At the PBE level, MnLaSi2 in Cmcm (biaxially strained by +2.4% in the (100) plane) shows a distance from Mn to its farthest first-shell neighbor of 2.406 Å and a strain component in the direction normal to (100) of -1.954 %.